DFT results

Q: What does PET-OMat-S (machine-learned potential) give for hexagonal ScCuIn [P6$_3$/mmc] (remark: without LO-TO splitting)?
A: The highest-frequency Γ mode without LO–TO splitting is 253 cm^-1.

Task: estimate the DFT-PBEsol result for the (11$\bar{2}$0) surface of rhombohedral Cr$_2$GaC [R$\bar{3}$m] (8.5 Å thick film).
Answer: magnetization M 0.57 μB/atom

Q: What does r²SCAN+SOC give for tetragonal Zr$_4$Zn$_3$Al [P4/mmm]?
A: The density of states N(E) averaged over approximately E$_F$ ± 0.2 eV is 0.627 states/eV per atom.

Q: What does DFT (LDA) give for Cr incorporated on the vanadium sublattice in rhombohedral Ta$_2$V$_3$Mo [R$\bar{3}$m] (1-in-12 replacement) (remark: doubtful: the average over energy may be far from the value at the Fermi level itself, and can even change the other way)?
A: The density of states N(E) averaged over approximately E$_F$ ± 0.4 eV is 0.684 states/eV per atom.

Task: estimate the EAM (force field) result for the (001) surface of monoclinic Pt$_8$PdAl$_2$ [C2/m] (11.9 Å thick film).
Answer: surface energy per unit area 2.03 J m-2

Task: estimate the DFT-HSE06 result for Li incorporated on the Cu sublattice (next to 10 Cu and 2 Rh) in tetragonal RhCu$_8$ [I4/mmm] (1-in-24 replacement).
Answer: substitutional energy -0.28 eV

Task: estimate the DFT-r2SCAN result for a slab model of the (100) surface of Mn$_5$Ge (thickness: approx. 7 Å) (remark: doubtful).
Answer: work function 4.31 eV

Q: What does HISS give for CrBr2 [P42/mnm]?
A: The magnetization M is 1.33 μB/atom.

Q: What does SCAN+rVV10 give for triclinic Hg$_5$BiTe$_6$ [P1] (two widely spaced dopants)?
A: The calculated occupied-unoccupied gap is 0.000 eV.

Q: What does N12 give for orthorhombic Al$_2$NP [Pmc2$_1$]?
A: The calculated max. energy gap near E$_F$ is 0.653 eV and the calculated occupied-unoccupied gap is 0.653 eV.

Task: estimate the HISS result for the (110) surface of NiCuZnAl [P4mm] (8.2 Å film) (remark: doubtful).
Answer: work function 4.78 eV

Q: What does HISS give for the (010) surface of NbVC [C2/m] (7.5 Å film) (remark: doubtful: it includes the strain energy of another functional's geometry)?
A: The surface energy per unit area is 3.33 J m-2.

Task: estimate the DFT-r2SCAN result for monoclinic Pd$_{19}$PtAl$_8$ [C2].
Answer: density of states N(E) averaged over approximately E$_F$ ± 0.4 eV 0.338 states/eV per atom

Task: estimate the DFT-PBEsol result for the (110) surface of tetragonal MgVRu$_2$ [P4/mmm] (4.2 Å thick film).
Answer: surface energy per unit area 2.35 J m-2

Q: What does DFT-HSE06 give for monoclinic PdSe$_6$Cl$_2$ [P2$_1$/c]?
A: The calculated max. energy gap near E$_F$ is 1.931 eV and the calculated occupied-unoccupied gap is 1.931 eV.

Task: estimate the HSEsol result for the (100) surface of orthorhombic HfPTe [Immm] (10.8 Å thick film).
Answer: ionization potential (IP) 4.73 eV

Q: What does DFT-r2SCAN give for Sc2Rh5CuB2 [P4/mbm]?
A: The density of states N(E) averaged over approximately E$_F$ ± 0.4 eV is 0.468 states/eV per atom.

Task: estimate the EAM (force field) result for W [Im-3m].
Answer: Voigt–Reuss–Hill shear modulus 158.5 GPa, Young's modulus E in the Hill approximation 405.9 GPa, elastic tensor component C$_{11}$ 514.8 GPa, elastic tensor component C$_{12}$ 204.8 GPa, elastic tensor component C$_{44}$ 160.9 GPa and isotropic Poisson ratio (VRH) 0.280
Experiment gives W (Im-3m) a shear modulus of 150 GPa (approximate), a Young's modulus of 410 GPa (wire), a C11 of 501 GPa (cubic, single crystal, 293 K), a C12 of 198 GPa (bcc), a C44 of 160 GPa (bcc) and a Poisson's ratio of 0.28 (bulk).

Q: What does DFT-r2SCAN give for Hf incorporated on the Ca sublattice (next to 4 As and 6 Pt) in orthorhombic CaPtAs [Pmc2$_1$] (1-in-8 replacement)?
A: The substitutional energy is 1.18 eV.

Task: estimate the DFT-HSE06 result for the (11$\bar{2}$0) surface of rhombohedral ordered Mg$_{0.5}$Cd$_{0.5}$Se$_{0.75}$Te$_{0.25}$ [R3m] (10.8 Å thick film).
Answer: mean nearest-neighbour distance 2.595 Å, vertical distance between the film's topmost and bottommost nuclei 9.738 Å and shortest nearest-neighbor distance 2.511 Å

Q: What does DFT-HSE06 give for a slab model of the (001) surface of MgZrN$_2$ (~11 Å thick ({11-20} of the parent hexagonal lattice), outermost Mg replaced by Cu) (remark: doubtful)?
A: The work function is 3.28 eV.

Task: estimate the DFT-HSE06 result for the neutral Sn vacancy in monoclinic La$_5$Sn$_2$O$_{12}$ [C2/m] (pure-element reservoirs, 38-atom supercell) (remark: doubtful: it includes the strain energy of another functional's geometry).
Answer: defect formation enthalpy ΔH$_f$ 11.02 eV

Q: What does SevenNet-0 (machine-learned potential) give for Fe incorporated on the Ga sublattice (site 5 of 5) in monoclinic ordered Sc$_{0.125}$Ga$_{0.625}$Al$_{0.25}$N [Cm] (1-in-10 replacement)?
A: The substitutional energy is 2.31 eV.

Q: What does TASK give for Sn substituting for Ge in Ag2ZnGeSe4 [I-4] (1 in 5)?
A: The calculated max. energy gap near E$_F$ is 1.182 eV and the calculated occupied-unoccupied gap is 1.182 eV.

Task: estimate the DFT-r2SCAN result for monoclinic SrCu$_2$In$_5$ [C2/m].
Answer: cell volume per atom 22.9 Å^3/atom

Q: What does DFT-PBEsol give for the (100) surface of tetragonal Sc$_4$SiPS$_2$ [I$\bar{4}$m2] (13.1 Å thick film)?
A: The density of states N(E) averaged over approximately E$_F$ ± 0.2 eV is 0.254 states/eV per atom.

Task: estimate the DFT-r2SCAN result for monoclinic PtSeTe [P2$_1$/m] (remark: doubtful: it includes the strain energy of another functional's geometry).
Answer: formation energy from the elements -0.41 eV per atom

Task: estimate the DFT-PBEsol result for Sn substituting for C (site 6 of 8) in W3Si5C8 [Pm] (1 in 16).
Answer: substitutional energy 3.03 eV

Task: estimate the r²SCAN+rVV10 result for Ge substituting for Ga in Y2Cu4GaAl3 [P-4m2] (1 in 4).
Answer: density of states N(E) averaged over approximately E$_F$ ± 0.4 eV 0.434 states/eV per atom

Q: What does DFT-r2SCAN give for tetragonal ordered PuAs$_{0.5}$P$_{0.5}$ [P4/mmm]?
A: The cell volume per atom is 24.6 Å^3/atom.

Q: What does DFT-r2SCAN give for Ti substituting for Sc (next to 5 Cl and 1 Co) in Sc7CoCl12 [R-3] (1 in 14)?
A: The net spin magnetisation per cell is 1 Bohr magnetons and the highest spin moment of any atom is 0.693 Bohr magnetons.

Q: What does DFT-r2SCAN give for tetragonal Rb$_3$PtO$_4$ [I4/mmm]?
A: The lattice parameter along the a axis is 6.554 Å and the lattice parameter c is 7.308 Å.